Simulation summary

Q: What does hybrid DFT (HSE06) give for Ba₂Sn₃PbTe₆ (Cm, #8)?
A: The computed band gap Eg is 1.29 eV.

Task: estimate the DFT (r2SCAN) result for the (11-20) surface of Co5Cu2 (R-3m) (6.2 Å film).
Answer: work function 4.47 eV

Q: What does PBEsol+DMFT give for VPt₃Se₈ (P2/m, #10)?
A: The largest persistent d-electron local moment in the paramagnet is 1.841 μ_B and the largest instantaneous d-shell moment m_inst is 2.364 μ_B.

Q: What does DFT (PBEsol) give for CaMg14Zr (P-6m2)?
A: The N(E) within ~0.4 eV of EF is 0.550 states/eV per atom.